Calculated properties

1. TaAlB (space group No. 63): r2SCAN work of adhesion Wad on Zn(0001) (r2SCAN) 1.44 J m-2, r²SCAN-calculated excess energy per unit area of the interface with Zn(0001) 0.62 J m-2, Wad/W_coh with Zn(0001) (r2SCAN) 1.845
2. TiNb3C4 (space group No. 221): r2SCAN work of adhesion Wad on Zn(0001) (r2SCAN) 1.02 J m-2, Wad/W_coh with Zn(0001) (r2SCAN) 1.311
3. ZrSi2-type HfGe2: r2SCAN work of adhesion Wad on Zn(0001) (r2SCAN) 1.02 J m-2, r²SCAN-calculated excess energy per unit area of the interface with Zn(0001) 0.57 J m-2, Wad/W_coh with Zn(0001) (r2SCAN) 1.314